Computed values

* interstitial O at a 180° DW on (100) in polar orthorhombic (Pca21) HfO2, with the tetragonal pattern reversed and the polar layers in register, charge -2, defect at (0, 0, 0.5) of the non-polar parent's cell, one defect per 51 Å² of wall: PBEsol on r²SCAN+rVV10 geometries (remark: not checked against measurements; the interstitial leaves its cage as the wall passes; the defect changes its form as the wall passes; a layer can be half reversed, so the wall's places are only nominal; the extra O can hold its layer partly reversed; the wall slides freely from some places; uncorrected for its images' field, which can attract the wall) defect binding energy at the domain wall, where positive values favor binding 0.371 eV
* La substituting for Hf paired with an O vacancy at the 180° domain wall on (010) in polar orthorhombic (Pca2₁) Hf0.5Zr0.5O2, with the tetragonal pattern reversed and the polar layers in register, which is locally Pbca, cations ordered in planes that alternate along c, charge +1, defect at (0, 0, 0) and (0.25, -0.25, 0.25) of the non-polar parent's cell, 3-fold O site, one defect per 53 Å² of wall: PBEsol on r²SCAN+rVV10 geometries (remark: not checked against measurements; the defect's form is only metastable; a lower form, in which an atom hops or much of the host moves, isn't counted; uncorrected for its images' field, which can attract the wall) defect binding energy at the domain wall, where positive values favor binding 0.066 eV
* Mg substituting for Zn paired with an O vacancy at the 180° domain wall on (21-30) in wurtzite ZnO, an IDB* with a kink every 2½ cells, whose step moves those kinks, charge 0, defect at (0.333, 0.667, 0) and (-0.333, 0.333, 0) of the non-polar parent's cell, one defect per 89 Å² of wall: r²SCAN+rVV10 (remark: not checked against measurements) defect binding energy at the domain wall, where positive values favor binding 0.168 eV, absolute domain-to-domain energy difference of the defect 0.000 eV
* wurtzite GaN with Mg replacing Ga at the 180° domain wall on (11-20), the armchair inversion boundary, charge -1, one defect per 114 Å² of wall: r²SCAN on r²SCAN+rVV10 geometries (remark: not checked against measurements; uncorrected for its images' field, which can attract the wall) defect binding energy at the domain wall, where positive values favor binding 0.030 eV, absolute domain-to-domain energy difference of the defect 0.000 eV
* tetragonal PbTiO3 with an oxygen vacancy at a 180° domain wall on the (110) plane, with a and b clamped to SrTiO3, charge +2, defect at (0.5, 0.5, 0) of the non-polar parent's cell, one defect per 91 Å² of wall: HSE06 on r²SCAN+rVV10 geometries (remark: not checked against measurements; uncorrected for its images' field, which can attract the wall) defect binding energy at the domain wall, where positive values favor binding 0.297 eV, absolute domain-to-domain energy difference of the defect 0.003 eV